| Crystal | Method | Remark | Result |
|---|---|---|---|
| MoS2(0001) (P63/mmc) on an AgInO2(11-20) (R-3m) substrate | r²SCAN+rVV10 | - | work of separation 0.49 J/m²; shortest distance across 2.80 Å; interface dipole -0.12 eV |
| Al0.1875Ga0.8125Sb/Al0.625Ga0.375Sb heterojunction, (001) orientation, at the in-plane lattice constant of Al0.1875Ga0.8125Sb | HSE06 with spin–orbit coupling | - | electron barrier from the first layer into the second 0.319 eV; hole barrier from the first layer into the second 0.195 eV; calculated first layer's gap 0.791 eV; calculated second layer's gap 1.305 eV |
| Al2O3/Y3Ir interface | r²SCAN with HSE06 band edges | a learned potential made the glass; doubtful | hole barrier 4.952 eV |
| Al0.375Ga0.625N/GaN heterojunction, (0001) orientation, at the in-plane lattice constant of ZnO | HSE06 with spin–orbit coupling | this method failed a lab check: barrier for holes | hole barrier from the first layer into the second -0.179 eV |